Simulation summary

Calculations on AlGa4As5 (R3m, no. 160) with r²SCAN+rVV10 yield a hole effective mass m_h* harmonically averaged over directions of 0.142 m_e.

With HSE06+D3(BJ), we obtain for dehydroxylated pyrophyllite (Al2Si4O11) (+1.5% uniaxial strain along [010], other dimensions held) (remark: without LO-TO splitting) a highest Γ-point phonon frequency of 1141 cm^-1.

With HSE12s, we obtain for WP (P-6m2, no. 187) an electronic DOS in a window of about ±0.4 eV centered on the Fermi energy of 0.322 states/eV per atom.

Calculations on SrTa2Si2C (P4/mmm) with rVV10 yield an electronic DOS in a window of about ±0.2 eV centered on the Fermi energy of 0.434 states/eV per atom.